{"formula": "rubidium gold selenide RbAu3Se2", "sg": "P-3m1, #164", "xc": "r2SCAN+rVV10", "ρ [g/cm3]": 8.29, "formation energy ΔE_cp relative to the most competing phases [meV/atom]": 24, "E_coh [eV/atom]": 3.38}
{"formula": "EuSn(BO3)2", "sg": "R-3, #148", "xc": "r2SCAN", "ρ [g/cm3]": 5.41, "formation energy ΔE_cp relative to the most competing phases [meV/atom]": 26, "E_coh [eV/atom]": 6.07, "Fermi-level density of states [per eV per atom]": 0.17}
{"formula": "As2O3", "sg": "C2, #5", "xc": "r2SCAN+D4", "ρ [g/cm3]": 4.05, "experiment": "As2O3 (cubic, Fd-3m): density 3.865 g/cm³"}
{"formula": "MnCrF5", "sg": "C2/c", "xc": "r2SCAN+U", "ρ [g/cm3]": 3.71, "formation energy ΔE_cp relative to the most competing phases [meV/atom]": 15, "experiment": "MnCrF5 (orthorhombic): density 3.73 g/cm³ (X-ray density)"}
{"formula": "rubidium antimonide Rb3Sb7", "sg": "P63mc, #186", "xc": "r2SCAN", "ρ [g/cm3]": 3.06, "formation energy ΔE_cp relative to the most competing phases [meV/atom]": 33, "E_coh [eV/atom]": 2.35}
{"formula": "actinium gold antimonide Ac3Au3Sb4", "sg": "I-43d, #220", "xc": "r2SCAN+rVV10", "ρ [g/cm3]": 10.40, "formation energy ΔE_cp relative to the most competing phases [meV/atom]": -93, "E_coh [eV/atom]": 4.49}
{"formula": "zirconium niobium molybdenum chloride Zr2NbMoCl2", "sg": "P4mm, #99", "xc": "rev-vdW-DF2", "ρ [g/cm3]": 6.22, "formation energy ΔE_cp relative to the most competing phases [meV/atom]": 232, "Fermi-level density of states [per eV per atom]": 0.90}
{"formula": "HfNb2B2C", "sg": "Cmmm, #65", "xc": "r2SCAN", "ρ [g/cm3]": 9.21, "formation energy ΔE_cp relative to the most competing phases [meV/atom]": 80, "E_coh [eV/atom]": 7.39, "Fermi-level density of states [per eV per atom]": 0.24}